Calculated properties

amorphous InGaZnO$_4$ with a low mass density of 5.24 g cm⁻³, O atom (bonded to 1 Ga and 2 Zn; 3.43 Å from the defect) at an O vacancy (charge 0; the missing O was bonded to 1 In and 3 Zn; nearest metals Zn at 1.8 Å, In at 1.9 Å, Zn at 2.3 Å and Zn at 2.7 Å) / r²SCAN (remark: not checked against measurements; a learned potential made the glass; with the core hole its sign may differ) / initial-state oxygen 1s core-electron binding energy minus its mean value in the film without defects -0.05 eV / initial-state oxygen 1s core-electron binding energy minus that of the same atom without the defect -0.10 eV
amorphous In-Ga-O with In:Ga = 3:1, O atom (neighbours In at 2.14 Å (which has 5 O), In at 2.18 Å (6 O), In at 2.29 Å (4 O), In at 2.34 Å (6 O); 2.76 Å from the defect) at an O vacancy (charge 0; the missing O was bonded to 3 In; nearest metals In at 1.7 Å, In at 2.0 Å, In at 2.1 Å, In at 3.7 Å and In at 3.7 Å) / r²SCAN (remark: not checked against measurements; a learned potential made the glass; the structure isn't a minimum in HSE06; it may ionize in a larger cell; with the core hole its sign may differ) / initial-state oxygen 1s core-electron binding energy minus its mean value in the film without defects 0.40 eV / initial-state oxygen 1s core-electron binding energy minus that of the same atom without the defect 0.44 eV